First-principles data

According to r²SCAN, AgNiTiS3 in #11 has an average QTAIM charge of Ag of 0.49 e, an average QTAIM charge of Ni of 0.43 e, an average QTAIM charge of Ti of 1.79 e and an average QTAIM charge of S of -0.91 e.
At the r²SCAN level, Sb2P5O16 in #7 shows an average QTAIM charge of Sb of 2.42 e, an average QTAIM charge of P of 3.87 e and an average QTAIM charge of O of -1.51 e.
According to r²SCAN, YCuPb in #186 has an average QTAIM charge of Y of 1.63 e, an average QTAIM charge of Cu of -0.56 e and an average QTAIM charge of Pb of -1.07 e.
According to r2SCAN+rVV10, AuRuTe4 in #10 has an average QTAIM charge of Au of -0.28 e, an average QTAIM charge of Ru of -0.04 e and an average QTAIM charge of Te of 0.08 e.
At the r²SCAN level, Ta2CoB2 in #71 shows an average QTAIM charge of Ta of 1.30 e, an average QTAIM charge of Co of -0.43 e and an average QTAIM charge of B of -1.09 e.
According to r²SCAN, SrCdAs2O7 in #2 has an average QTAIM charge of Sr of 1.70 e, an average QTAIM charge of Cd of 1.41 e, an average QTAIM charge of As of 2.81 e and an average QTAIM charge of O of -1.25 e.
At the r²SCAN level, CuInO(PO4) in #62 shows an average QTAIM charge of Cu of 1.23 e, an average QTAIM charge of In of 2.07 e, an average QTAIM charge of P of 3.89 e and an average QTAIM charge of O of -1.44 e.
At the r²SCAN level, TiPd6Al in #123 shows an average QTAIM charge of Ti of 1.60 e, an average QTAIM charge of Pd of -0.54 e and an average QTAIM charge of Al of 1.66 e.
At the r²SCAN level, RaPtH6 in R-3m shows an average QTAIM charge of Ra of 1.62 e, an average QTAIM charge of Pt of 0.08 e and an average QTAIM charge of H of -0.28 e.
According to r2SCAN+rVV10, C12H16Cd5Cl2N28O2 in #2 has an average QTAIM charge of Cd of 1.31 e, an average QTAIM charge of C of 0.53 e, an average QTAIM charge of O of -1.13 e, an average QTAIM charge of N of -0.37 e, an average QTAIM charge of H of 0.06 e and an average QTAIM charge of Cl of -0.65 e.
According to r2SCAN+rVV10, PdSe2I6 in #2 has an average QTAIM charge of Pd of 0.20 e, an average QTAIM charge of Se of 0.05 e and an average QTAIM charge of I of -0.05 e.
According to r2SCAN+rVV10, CaSnI4 in C2/m has an average QTAIM charge of Ca of 1.52 e, an average QTAIM charge of Sn of 0.97 e and an average QTAIM charge of I of -0.62 e.